Q: What does r²SCAN give for Re on Al's site in alpha-Al2O3 in R-3c (charge +1, 3 unpaired electrons)?
A: The off-centre shift of rhenium relative to the lattice site is 0.03 Å.